Formula  measured  Theory  Computed Eg^dir [eV]  Computed band gap in the presence of spin-orbit coupling [eV]
orthorhombic tin(II) tungstate  band gap 1.7 eV (α (orthorhombic), indirect, approximate); SnWO4 (β (cubic), P213): band gap 2.7 eV (direct, approximate)  hybrid DFT (HSE06)  1.99  1.88